Compound & Symmetry & System & Method & Result & measured \\
\hline
Si$_{2}$Te & Cmcm & - & r2SCAN+D4 & theoretical density 3.91 g/cm^3; energy above the lowest-energy combination of other phases 56 meV atom⁻¹; total density of states (TDOS) at E$_{F}$ 0.07 per eV per atom & - \\
BaCuScS3 & Cmcm & - & DFT (r2SCAN) & theoretical density 4.43 g/cm^3; energy above the lowest-energy combination of other phases -67 meV atom⁻¹; cohesion energy 5.03 eV per atom & - \\
Rh$_{2}$Sr$_{3}$Sb$_{2}$ & Pbcm & - & r2SCAN+rVV10 & theoretical density 6.43 g/cm^3; energy above the lowest-energy combination of other phases -17 meV atom⁻¹; cohesion energy 4.21 eV per atom; total density of states (TDOS) at E$_{F}$ 0.28 per eV per atom & - \\
Nd$_{3}$Li$_{3}$Te$_{2}$O$_{12}$ & Ia$\bar{3}$d & - & DFT (r2SCAN) & theoretical density 6.00 g/cm^3; energy above the lowest-energy combination of other phases -44 meV atom⁻¹ & - \\
CuAg$_{2}$SbTe$_{4}$ & I$\bar{4}$2m & - & DFT (r2SCAN) & theoretical density 6.04 g/cm^3; energy above the lowest-energy combination of other phases 50 meV atom⁻¹; cohesion energy 2.71 eV per atom; total density of states (TDOS) at E$_{F}$ 0.33 per eV per atom & - \\
CsC$_{2}$N$_{3}$ & P6$_{3}$/m & - & DFT (r2SCAN) & theoretical density 2.43 g/cm^3; cohesion energy 5.28 eV per atom & - \\
GaNi$_{4}$Fe$_{3}$ & P4/mmm & - & DFT (r2SCAN) & theoretical density 8.58 g/cm^3; energy above the lowest-energy combination of other phases 25 meV atom⁻¹; cohesion energy 4.59 eV per atom; total density of states (TDOS) at E$_{F}$ 0.53 per eV per atom & - \\
Ca6HfO8 & Fm-3m & - & DFT (r2SCAN) & theoretical density 4.20 g/cm^3; energy above the lowest-energy combination of other phases 12 meV atom⁻¹; cohesion energy 6.12 eV per atom & - \\
Rh$_{3}$NiCe$_{2}$ & R$\bar{3}$m & - & DFT (r2SCAN) & theoretical density 10.41 g/cm^3; energy above the lowest-energy combination of other phases 3 meV atom⁻¹; cohesion energy 5.50 eV per atom; total density of states (TDOS) at E$_{F}$ 1.40 per eV per atom & - \\
TaTiKO$_{5}$ & Pnma & - & DFT (PBEsol) & theoretical density 5.16 g/cm^3; energy above the lowest-energy combination of other phases 26 meV atom⁻¹ & - \\
V$_{3}$GaZn$_{2}$O$_{11}$ & P$\bar{1}$ & - & DFT (r2SCAN) & theoretical density 4.31 g/cm^3; energy above the lowest-energy combination of other phases 2 meV atom⁻¹; cohesion energy 5.28 eV per atom & - \\
Hf$_{2}$SiAs$_{3}$ & P$\bar{4}$m2 & - & DFT (r2SCAN) & theoretical density 9.33 g/cm^3; energy above the lowest-energy combination of other phases 11 meV atom⁻¹; cohesion energy 5.13 eV per atom; total density of states (TDOS) at E$_{F}$ 0.27 per eV per atom & - \\
CuRh$_{2}$Sb & Fm$\bar{3}$m & - & r2SCAN+rVV10 & theoretical density 11.18 g/cm^3; energy above the lowest-energy combination of other phases 22 meV atom⁻¹; cohesion energy 4.92 eV per atom; total density of states (TDOS) at E$_{F}$ 0.67 per eV per atom & - \\
Sc3ZrN3 & I-43m & - & DFT (r2SCAN) & theoretical density 4.76 g/cm^3; energy above the lowest-energy combination of other phases 51 meV atom⁻¹; cohesion energy 6.42 eV per atom; total density of states (TDOS) at E$_{F}$ 0.35 per eV per atom & - \\
AlZnPt$_{2}$ & Fm$\bar{3}$m & - & DFT (r2SCAN) & theoretical density 14.05 g/cm^3; energy above the lowest-energy combination of other phases 69 meV atom⁻¹; cohesion energy 4.90 eV per atom; total density of states (TDOS) at E$_{F}$ 0.38 per eV per atom & - \\
Al$_{3}$Sr & P6$_{3}$/mmc & - & DFT (r2SCAN) & theoretical density 3.19 g/cm^3; energy above the lowest-energy combination of other phases 43 meV atom⁻¹; cohesion energy 3.38 eV per atom; total density of states (TDOS) at E$_{F}$ 0.42 per eV per atom & - \\
ZrGe & P213 & - & DFT (r2SCAN) & theoretical density 6.92 g/cm^3; energy above the lowest-energy combination of other phases 319 meV atom⁻¹; cohesion energy 5.34 eV per atom; total density of states (TDOS) at E$_{F}$ 0.76 per eV per atom & - \\
V$_{2}$Ta Laves phase & Fd$\bar{3}$m & - & DFT (LDA) & theoretical density 11.02 g/cm^3; energy above the lowest-energy combination of other phases 11 meV atom⁻¹; total density of states (TDOS) at E$_{F}$ 1.66 per eV per atom & - \\
MoLuO$_{4}$ & P$\bar{1}$ & spin polarisation off & r2SCAN+rVV10 & theoretical density 7.56 g/cm^3; cohesion energy 6.54 eV per atom & - \\
inverse spinel SnZn$_{2}$O$_{4}$ & P4$_{1}$22 & - & DFT (r2SCAN) & theoretical density 6.41 g/cm^3; energy above the lowest-energy combination of other phases 6 meV atom⁻¹; cohesion energy 4.21 eV per atom & SnZn2O4 (spinel, Fd-3m): density 6.393 g/cm³ (X-ray density) \\
La2GdO3 & P-3m1 & - & DFT (r2SCAN) & theoretical density 8.25 g/cm^3; energy above the lowest-energy combination of other phases 41 meV atom⁻¹; cohesion energy 6.44 eV per atom; total density of states (TDOS) at E$_{F}$ 0.48 per eV per atom & - \\
Cu2PdTe6 & P-31m & - & r2SCAN+rVV10 & theoretical density 7.79 g/cm^3; energy above the lowest-energy combination of other phases 21 meV atom⁻¹; cohesion energy 3.21 eV per atom; total density of states (TDOS) at E$_{F}$ 0.49 per eV per atom & - \\
Sc$_{4}$LiO$_{5}$ & I4/m & - & DFT (r2SCAN) & theoretical density 4.22 g/cm^3; energy above the lowest-energy combination of other phases 47 meV atom⁻¹; cohesion energy 6.37 eV per atom; total density of states (TDOS) at E$_{F}$ 0.29 per eV per atom & - \\
ZrSiO$_{4}$ & I4$_{1}$/amd & - & DFT (r2SCAN) & theoretical density 4.63 g/cm^3; energy above the lowest-energy combination of other phases -40 meV atom⁻¹; cohesion energy 7.04 eV per atom & density 4.6 g/cm³ (zircon, 298 K) \\